Simulation summary

At the DFT (LDA) level, perovskite SrZrO3 ((111) film at +2% biaxial strain, space group P21/c, pseudocubic axes a ≤ b ≤ c, single domain at 0 K and fixed strain) (remark: not checked against measurements) shows a lowest principal static dielectric constant of 32.6, a middle eigenvalue of ε_static of 35.9 and a static dielectric constant εs (largest principal component) of 41.9.
According to r²SCAN+rVV10, (benzene)(1,3-cyclohexadiene)ruthenium adsorbed on a full inhibitor layer of acetic acid (bound by AcOH + NH2* → C2H3O2* + NH3; 4.3 per nm²), less one molecule per cell, on amorphous Si3N4 with 4.3 NH2 and 4.3 NH per nm² (1.16 nm² cell) (remark: not checked against measurements; one patch of a glass that a learned potential made; the slab has a lower form) has an E_ads of the molecule (negative = bound) of -0.87 eV.
According to HSE06 on r²SCAN geometries, Mn_Ga at the As core of the 90° Shockley partial dislocation in gallium monoarsenide (space group F-43m, #216) (Burgers vector 1/6⟨112⟩, line along ⟨110⟩, glide plane (111), core structure: glide set, with the double-period reconstruction, one defect per 16.0 Å of line) (remark: not checked against measurements) has a lowest-formation-energy charge state in the dislocation core, EF at midgap of -1 e, a ground-state charge of the defect in bulk material away from the dislocation, EF at the middle of the band gap of -1 e and a (0/-1) transition level above the bulk valence band maximum for the defect in bulk material of 0.09 eV.
At the transition-state theory on HSE06-D3(BJ)//r²SCAN+rVV10 level, the reaction SiH4(g) → SiH3* + H* (dissociative adsorption) at the two atoms of one dimer (bare Si and bare Si) on biaxially strained (+3.0%) clean Si(001)-(2×1) (surface supercell of 2.51 nm²) (remark: r2SCAN+rVV10 missed its lab check on barriers) shows a log₁₀ of the first-order rate constant for reaction from the adsorbed state, in s⁻¹, at 800 °C of 11.2 and a log₁₀ of the first-order rate constant for reaction from the adsorbed state, in s⁻¹, at 1000 °C of 11.3.
At the HSE06-D3(BJ)//r²SCAN+rVV10 level, the etch step NF3(g) → 2 F (each on 1 Hf) + NF (on 1 O) (NF3 breaking its N-F bond) on bare amorphous HfO2 surface (cell area 1.19 nm²) (remark: not checked against measurements; one patch of a glass that a learned potential made) shows an E_ads of the reactant prior to reaction (more negative = stronger binding) of -0.47 eV and an energy of the product relative to the separated reactants of -4.85 eV.
At the DFT (r2SCAN) level, amorphous indium gallium zinc oxide (In:Ga:Zn = 1:1:2 in atomic ratio) with interstitial oxygen (site of a peroxide dumbbell at defect charge 0, one O lying 1.93 Å from Ga and 2.19 Å from In, its partner 2.07 Å from In and 2.20 Å from Zn) (remark: a learned potential made the glass; not checked against measurements, and a related check on crystals missed; the RPA puts such levels lower in energy; one site in one model) shows a (0/2-) defect level below the bottom of the conduction band of 0.77 eV.
According to r²SCAN+rVV10, wurtzite AlN with Ca on 16.7% of the cation sites and Si on 16.7% of the cation sites ((0001) film at -3% biaxial strain, one quasi-random Al32Ca8Si8N48 cell, single domain) (remark: not checked against measurements) has a piezoelectric coefficient e31 of -0.80 C/m2, a piezoelectric coefficient e15 of -0.59 C/m2 and an e31,f of -0.95 C/m2.
According to rev-vdW-DF2, CF3CHO(a) → CF3CO(a) + H(a) on the Ru(0001) facet (remark: not checked against measurements) has a reaction energy at infinite separation of the adsorbed species of -0.34 eV.
At the ωB97X-D3(BJ) level, gaseous ScH(vinyl)2⁻ (doublet, rearranged, anion of: hydridodivinylscandium) shows a shortest scandium–hydrogen distance of 1.960 angstrom and a shortest scandium–carbon distance of 2.271 angstrom.
At the ωB97M-V//ωB97X-D3(BJ) level, the pre-reaction complex for the gas-phase abstraction reaction MoOF4 + CH3 → MoOF3 + CH3F (total electron spin 1/2) (remark: not checked against measurements) shows an enthalpy at 298 K with respect to the infinitely separated reactants of -21.2 kJ/mol.
At the r²SCAN ΔSCF level, an aluminum substitutional on gallium next to an oxygen self-interstitial in indium gallium zinc oxide (space group P2/m, #10) (Ga and Zn ordered in rows, charge +2, atom: Al with 5 O at 1.77 to 1.99 Å, part of the defect) (remark: such values missed their lab check, which had only other elements) shows an Al 2p binding energy minus that of aluminum substituting for gallium in charge state 0 of 1.16 eV, an initial-state term of ΔEB(Al 2p) (reference: Al on the Ga site, defect charge 0) of 1.13 eV and a final-state component of the Al 2p CLS (vs. Al_Ga with q = 0) of 0.03 eV.
According to DFT (r2SCAN), aluminium (space group Fm-3m, #225) ((111)[11-2] shear at a constant hydrostatic pressure of 8 GPa, other stress components relaxed, stress and strain relative to the hydrostatic state) has a ΔH_strain at 1.4% shear strain of 0.5 meV atom⁻¹, a ΔH_strain at 3.5% shear strain of 3.1 meV atom⁻¹, a ΔH_strain at 7% shear strain of 11.8 meV atom⁻¹, a ΔH_strain at 10.5% shear strain of 24.8 meV atom⁻¹ and a ΔH_strain at 14% shear strain of 40.1 meV atom⁻¹.
According to r²SCAN+rVV10, a shorted PbTiO3-based FeCAP (P4mm phase, (001) orientation) with Pt(001) electrodes (monodomain ferroelectric of 17 cation planes with PbO terminations, biaxially strained by -3%, fcc platinum epitaxially strained to it, atomically sharp interfaces) (remark: not checked against measurements) has a minor principal strain imposed on the electrode to fit the film (positive in tension) of -4.4 % and an electrode ε1 (higher principal value, matched to film, tensile +) of -4.4 %.
According to DFT (PBEsol), lithium metatantalate (space group R3c, #161) (structure type LiNbO3, tensile axis ∥ [10-10], other σij = 0) (remark: the same calculation in r2SCAN missed its lab check) has an ideal strength in tension (first peak of the true stress vs. strain curve) of 12.9 GPa.
At the ωB97M-V//ωB97X-D3(BJ) level, F atom loss from gas-phase ZrHF⁻ to give ZrH⁻ (remark: not checked against measurements) shows a ΔE of dissociation at 0 K of 6.88 eV.
At the r²SCAN+rVV10 level, polar o-Hf0.5Zr0.5O2 with 6.25% of the cations replaced by Y and 1.56% of the O sites left vacant as compensation (zero external stress, single Hf15Zr15Y2O63 SQS cell, concerted ferroelectric switching via tetragonal geometry) (remark: this method missed its lab check; real films switch at far lower fields) shows an Ec,int from the path's maximum slope, forward direction of 10.6 MV/cm and an intrinsic Ec from the steepest slope of the path (backward) of 8.5 MV/cm.